Compound, Symmetry, Case, Functional, Calculated band gap [eV]
Cu4Al, P-3m1, "(10-10) surface, 9.1 Å film", HSE12s, 0.00